First-principles data

optB88-vdW//r2SCAN+rVV10 predicts that the reaction O-H* + HfCl4 → O-HfCl3* + HCl at a full inhibitor layer of (dimethylamino)trimethylsilane (bound by SiMe3(NMe2) + H* → SiC3H9* + C2H7N; 3.4 per nm²), less one molecule per cell, on OH-terminated amorphous InGaZnO₄ (6.9 OH nm⁻²) (supercell area of 1.16 nm²) (remark: not checked against measurements; one patch of a glass that a learned potential made; the slab has a lower form) has a ΔE_rxn (separated reactants → separated products) of -0.20 eV.
ωB97M-V//ωB97X-D3(BJ) gives the gas-phase ion-pair formation e⁻ + Se(SiMe3)F → SeF⁻ + SiMe3⁺ + e⁻ (remark: not checked against measurements) a thermochemical threshold E_th(0 K) of 7.23 eV.
PBEsol gives rock salt Al0.67Sc0.33N with Zn on 18.8% of the cation sites and compensating vacancies on 6.25% of the N sites (stress-free, one quasi-random Al23Sc16Zn9N45 cell) (remark: the same calculation in r2SCAN+rVV10 missed its lab check) an energy above the wurtzite phase of 1.9 meV per formula unit.
r2SCAN+rVV10 gives the ligand transfer F* + SiHCl(CH3)2 → Cl* + SiHF(CH3)2, which hands Cl to a top Zn atom (originally bonded to 5 F) on ZnF2(110) (1.65 nm² cell) a ZPVE correction to the activation barrier from the adsorbed state of -0.01 eV, a zero-point vibrational energy correction to the TS energy, with separated reactants as the zero of energy of 0.02 eV, a zero-point energy correction to the pre-reaction adsorption energy of 0.03 eV and a zero-point energy correction to the reaction energy, from separated reactants to separated products of 0.00 eV.
r2SCAN+rVV10 predicts that an O dangling bond (backed by two Hf) with Cl in place of the O near the interface of amorphous HfO2 on monolayer WSe2 (1.1 Å into the amorphous HfO2 from interface 1) (remark: one site in one model; shallow levels aren't counted) has an energetically favoured defect charge q throughout the energy gap of single-layer WSe₂ of 0.00 e.
LAK + Boltzmann transport with a constant mean free path gives RhNiP (space group P-62m) (r2SCAN-relaxed structure) (remark: the same calculation in r2SCAN missed its lab check; the mean Hall coefficient's sign depends on the scattering that is assumed) an ordinary R_H at 295 K (H ∥ a, low-field limit, negative if electron-like) of 5.93 ×10⁻¹⁰ m³/C, an ordinary Hall coefficient R_0 in the low-field limit (T = 295 K, H ∥ c, negative for electrons) of 1.58 ×10⁻¹⁰ m³/C and an orientation-averaged normal Hall coefficient at 295 K (low field, negative for n-type conduction) of 4.48 ×10⁻¹⁰ m³/C.
RPBE//r2SCAN+rVV10 predicts that the reaction Al(NMe2)* + 2 F* → Al vacancy + AlF2(NMe2)(g) at a top Al atom (originally bonded to 5 F) on fivefold-coordinated site on the α-AlF₃ (01-12) surface (cell area 1.92 nm²) (remark: not checked against measurements; a state may be metastable) has a desorption energy (E_des) of the etch product of 2.31 eV.
r2SCAN ΔSCF on r2SCAN+rVV10 geometries gives a C atom (in C4H12N2Sn, which has no bond to the surface; bonded to 3 H and N; one of 4 alike) of reacted Sn(NMe2)4 (split into C4H12N2Sn (with no bond to the surface), C2H6N (on Si) and C3H9N (with CH3 from the slab, with no bond to the surface)) on low-cristobalite SiO₂ (101) facet carrying trimethylsilyloxy groups at 2.4/nm² and OH at 2.4/nm² (adsorbed at an areal density of 0.61/nm²) (remark: not checked against measurements; one of several forms of this termination; other products may be lower) a C 1s binding energy shift with respect to C bound to 3 H and one N in gas-phase TDMASn of -1.08 eV, an initial-state C 1s binding-energy shift vs. C bound to 3 H and N in gas-phase TDMASn of -0.32 eV and a final-state (screening) part of the C 1s shift (relative to C bonded to 3 H and N in gaseous Sn(NMe2)4) of -0.76 eV.
r2SCAN+rVV10//rev-vdW-DF2 gives the reaction Rh(EtCp)(chd)(g) + 35/2 H2(g) → Rh(s) + 13 CH4(g) (chd: 1,3-cyclohexadiene) (remark: this method missed its lab check, putting depositions too far uphill) an electronic energy change of the reaction, ΔE of -15.40 eV, a reaction Gibbs energy at 200 °C with all gaseous species at partial pressures of 1 bar of -10.57 eV, a reaction Gibbs energy at 300 °C with all gaseous species at partial pressures of 1 bar of -10.09 eV and a reaction Gibbs energy at 400 °C with all gaseous species at partial pressures of 1 bar of -9.55 eV.
optB88-vdW//rev-vdW-DF2 predicts that CCHCHC* dissociation to 2 CHC* on Ni(111) (remark: not checked against measurements) has a reaction energy with each species adsorbed separately of 0.34 eV.
r2SCAN+rVV10//rev-vdW-DF2 predicts that the MoSi₂(10-11) surface reaction SiHF₂* → SiHF* + F* (hexagonal crystal structure, Si-terminated slab) (remark: not checked against measurements; the surface itself rearranges; a pose with a barely broken bond is lower) has a reaction energy with each species adsorbed separately of -0.07 eV.
unimolecular rate theory on ωB97M(2)//PBE0-D3(BJ) predicts that gaseous ZrBr4 (10 Pa mixed with 100 Pa of N₂) (remark: the same calculation in ωB97M-V missed its lab check on main-group rates) has an upper bound on the total one-step unimolecular decomposition rate constant, as log10(k/s⁻¹), at 100 °C of -39.5, an upper bound on the total one-step unimolecular decomposition rate constant, as log10(k/s⁻¹), at 200 °C of -27.6, an upper bound on the total one-step unimolecular decomposition rate constant, as log10(k/s⁻¹), at 300 °C of -20.1 and an upper bound on the total one-step unimolecular decomposition rate constant, as log10(k/s⁻¹), at 400 °C of -15.0.
RPBE//rev-vdW-DF2 predicts that adsorbed H atom on CO-precovered Ru(0001), CO precoverage 7.9 × 10¹⁴ cm⁻² (A = 1.02 nm²) (remark: the same calculation in rev-vdW-DF2 missed its lab check on clean surfaces) has a formation energy referenced to gas-phase H₂ of -0.09 eV and a shift in adsorption energy vs. the clean surface (positive if weaker) of 0.38 eV.
transition-state theory on rev-vdW-DF2//r2SCAN+rVV10 predicts that the reaction Ru(tmm)(CO)3 → Ru(tmm)(CO)2* + CO (Ru(tmm)(CO)3 = tricarbonyl(trimethylenemethane)ruthenium) at a full inhibitor layer of acetylacetone (enol) (bound by Hacac + NH2* → C5H7O2* + NH3; 3.4 per nm²) on amorphous Si₃N₄ with 4.3×10¹⁴ cm⁻² NH₂ and 4.3×10¹⁴ cm⁻² NH (surface cell area 1.16 nm², p = 10 Pa) (remark: not checked against measurements; from a constrained structure, not a true saddle; its edge-sharing tetrahedra may be unusually reactive; one patch of a glass that a learned potential made; the final products' energy is unknown; the slab has a lower form; with estimated vibrations) has a log10 of net reaction events per site per second at 150 °C, disregarding competing reactions of -72.7, a log10 of net reaction events per site per second at 250 °C, disregarding competing reactions of -58.9 and a log10 of net reaction events per site per second at 350 °C, disregarding competing reactions of -49.4.
ωB97M-V//r2SCAN+rVV10 gives the reaction O-H* + Zr(NMe2)4 → O-Zr(NMe2)3* + HNMe2 (first ligand exchange) on hydroxylated m-ZrO₂(-111), OH_br density = 4.5 nm⁻² (br = bridging) (surface supercell of 1.33 nm²) (remark: r2SCAN+rVV10 missed its lab check on barriers; a higher saddle may lie on the way; a lower path may exist) a transition-state energy relative to the adsorbed state of 0.53 eV, a transition-state energy relative to the separated reactants of -2.79 eV, a reverse reaction barrier relative to the adsorbed product state of 0.88 eV and an overall barrier height, largest energy difference between any state and a later, higher one, counting desorption of 0.78 eV.
PBEsol ΔSCF on r2SCAN+rVV10 geometries predicts that a surface F atom (bonded to 2 Zn; level with the surface's top heavy atom; one of 4 alike) of fluorinated wurtzite ZnO(10-10), with 11.9 F per nm² (remark: its lab check passed, but had no case like this; the surface is metastable, as it has a lower form) has a F 1s XPS binding energy on the vacuum scale with single-line experimental calibration of 690.63 eV.
r2SCAN+rVV10//rev-vdW-DF2 predicts that the reaction Ir(C2H4)2(Cp)* + H* → Ir(C2H4)2* + CpH* on Ir(111) (remark: this method puts whole depositions too far uphill) has a reaction energy with each species adsorbed separately of -2.60 eV.
transition-state theory on r2SCAN+rVV10 with PBEsol's prefactor gives a single adsorbed Cu atom on Cu(111) surface-alloyed with W to 25% of the top layer (remark: not checked against measurements; the added element's arrangement is assumed; the prefactor is assumed, and may be tenfold off) a Γ_ex per path for adatom exchange with a surface atom at 25 °C of 4100 s⁻¹, a Γ_ex per path for adatom exchange with a surface atom at 100 °C of 230000 s⁻¹, a Γ_ex per path for adatom exchange with a surface atom at 250 °C of 2.2e+07 s⁻¹ and a Γ_ex per path for adatom exchange with a surface atom at 400 °C of 2.8e+08 s⁻¹.
a collision-limit estimate on CCSD(T)//PBE0-D3(BJ) predicts that the gas-phase reaction ZrCl3(OSiMe3) → ZrCl3 + OSiMe3 (remark: not checked against measurements) has a log10 of an upper bound on the high-pressure rate constant in s⁻¹ at 200 °C of -43.5, a log10 of an upper bound on the high-pressure rate constant in s⁻¹ at 300 °C of -32.5 and a log10 of an upper bound on the high-pressure rate constant in s⁻¹ at 400 °C of -24.8.
rev-vdW-DF2 predicts that surface decomposition of CH₃CH₂CH₂CH₂* to CH₃CH₂CH₂CH* + H* on the Al termination of RuAl(100) has a C-H bond length in the transition state (breaking bond) of 1.53 Å, a rigid-slab imaginary frequency at the first-order saddle point, given as a positive number of 1271 cm^-1, a Q_ads^TS (Bader, net) of -1.25 e and a ΔZPE‡ (forward) of -0.18 eV.
RPBE//rev-vdW-DF2 predicts that atomic I adsorbed on Al/Sc-terminated Al3Sc(111) precovered with 13.8 Al per nm² (1.16 nm² cell) (remark: the same calculation in rev-vdW-DF2 missed its lab check on clean surfaces) has an E_ads (negative if bound) of -2.20 eV and a shift in adsorption energy vs. the clean surface (positive if weaker) of 0.31 eV.
r2SCAN+rVV10 predicts that a surface O atom (bonded to 3 Hf; 1.8 Å below the surface's top heavy atom; one of 3 alike) of fluorinated monoclinic HfO₂(-111) surface (18.3 F/nm²) (remark: the surface is metastable, as it has a lower form) has a d_min(O–Hf) of 1.96 Å and a maximum O–Hf bond length of 2.14 Å.
rev-vdW-DF2 gives an ordered monolayer of the carboxylic acid C12H24O2 (R-COOH → RCOO* + ½ H2, R = undecyl) on bare Co(0001) (3.81 molecules per nm², 1 per cell) (remark: this kind of calculation missed its lab check; such tilts were far too large) an inclination of the molecular tails to the surface normal of 48 °.
scalar-relativistic PBE0 gives the Na–S pair (neutral atoms, isolated) (lowest state found, E(AB) − E(A) − E(B)) (remark: not checked against measurements) a two-body interaction energy at 0.125 Å separation of 9073.1 eV, a two-body interaction energy at 0.15 Å separation of 6688.3 eV, a two-body interaction energy at 0.2 Å separation of 3938.1 eV, a two-body interaction energy at 0.25 Å separation of 2476.6 eV, a two-body interaction energy at 0.3 Å separation of 1647.2 eV and a two-body interaction energy at 0.35 Å separation of 1154.7 eV.